Calculated properties

| Compound | Space group | Case | measured | Method | Remark | Result |
|---|---|---|---|---|---|---|
| Cs3Co2Fe3O10 | C2 | - | - | r2SCAN linear response | - | spin-wave bandwidth (linear response) 298 meV; Weiss temperature from linear-response exchange parameters -2063 K; spin-wave velocity vsw from linear-response theory 87.6 km s⁻¹ |
| Ge2O6Si | No. 136 | - | - | r2SCAN+rVV10 | - | bulk modulus B 278 GPa |
| LiNa5 | No. 189 | - | - | r²SCAN | - | enthalpy of formation 0.02 eV per atom |
| Co2CuO3 | No. 156 | - | - | HSE06 | - | largest atomic magnetic moment 2.37 Bohr magnetons; μ_0M_s 0.00 T; min(E_non-FM) − EFM -274 meV per magnetic atom |
| BaLi2O7Os2 | No. 139 | - | - | r2SCAN linear response | - | spin-wave bandwidth (linear response) 253 meV; Weiss temperature from linear-response exchange parameters -847 K; spin-wave velocity vsw from linear-response theory 104.4 km s⁻¹ |
| HgTm | No. 221 | - | - | PBE | 4f moments left out | net magnetic moment μ 0.00 μB/atom |
| ordered Hf0.5Zr0.5O2 | No. 119 | - | - | r²SCAN | - | energy relative to competing phases 41 meV per atom |
| Cl6LiTi2 | No. 2 | - | - | r2SCAN+U+rVV10 | - | min(E_non-FM) − EFM 2 meV per magnetic atom |
| CrF2O | No. 9 | - | - | r2SCAN+U+rVV10 | - | net magnetic moment μ 0.50 μB/atom |
| RbPF6 (rubidium hexafluorophosphate) | No. 148 | - | - | r2SCAN0 | - | calculated band gap Eg 11.55 eV |
| Ru2TiSi | Fm-3m | - | - | r²SCAN | - | enthalpy of formation -0.97 eV per atom |
| orthorhombic perovskite GaO3Y | - | - | - | r²SCAN | - | net magnetic moment μ 0.00 μB/atom |
| AuBr6Cs2Fe | No. 139 | - | - | r2SCAN+rVV10 | - | net magnetic moment μ 0.00 μB/atom |
| I4MnPb | No. 10 | - | - | r2SCAN+U+rVV10 | - | largest atomic magnetic moment 4.65 Bohr magnetons; μ_0M_s 0.00 T; min(E_non-FM) − EFM -1 meV per magnetic atom |
| Ca4NiO5 | No. 166 | - | - | r2SCAN+U | - | enthalpy of formation -2.83 eV per atom |
| C2CaLi2O6 | No. 148 | - | - | r2SCAN+rVV10 | - | calculated band gap Eg 5.18 eV |
| As2F2FeMnSr2 | No. 137 | - | - | r²SCAN | - | average volume per atom 18.8 Å^3/atom |
| MoNp2O7 | No. 63 | - | - | r²SCAN | - | enthalpy of formation -2.97 eV per atom |
| C16 NiZr2 | - | - | - | r²SCAN | - | net magnetic moment μ 0.00 μB/atom |
| Ba2MnO6Te | No. 225 | transition: Néel | - | r2SCAN linear response, mean field | - | molecular-field Néel point from a linear-response calculation 93 K |
| LaTcAsO | P4/nmm | - | - | r²SCAN | - | net magnetic moment μ 0.22 μB/atom |
| ordered NI0.5Br0.5O3 | No. 1 | - | - | r2SCAN+D4 | - | enthalpy of formation -0.15 eV per atom |
| Cs3CuF6 | No. 12 | - | - | PBE | - | average volume per atom 21.6 Å^3/atom |
| TiNb2Mo | Fm-3m | - | - | r²SCAN | - | largest atomic magnetic moment 0.69 Bohr magnetons; μ_0M_s 0.00 T; Fermi-level spin polarization magnitude 0.0 %; min(E_non-FM) − EFM -13 meV per magnetic atom |
| BeCa2N4Re | No. 82 | - | - | HSE06 | - | calculated band gap Eg 0.66 eV |
| Cs2GeF6 | Fm-3m | - | density = 4.1 g/cm³ (298 K) | r²SCAN | - | theoretical density 4.13 g/cm^3; energy relative to competing phases -65 meV per atom; cohesive energy of the solid 4.16 eV per atom |
| Ca2Cu5Na2O10 | No. 12 | - | - | r²SCAN | - | theoretical density 4.30 g/cm^3; cohesive energy of the solid 4.28 eV per atom; total density of states (TDOS) at EF 0.20 per eV per atom |
| MnFe2Ir4 | I4/mmm | - | - | r²SCAN | - | calculated band gap Eg 0.00 eV |
| BaNiO3Rb | No. 64 | - | - | r2SCAN+U | - | net magnetic moment μ 0.00 μB/atom |
| Cr2MnO7 | No. 5 | - | - | r2SCAN+U | - | theoretical density 3.17 g/cm^3; energy relative to competing phases 51 meV per atom |
| IInK2O6 | No. 146 | - | - | PBE | - | calculated minimum direct energy gap 2.05 eV |
| Cu4Pt5Sb | No. 2 | - | - | r²SCAN | - | energy relative to competing phases 2 meV per atom; total density of states (TDOS) at EF 0.37 per eV per atom |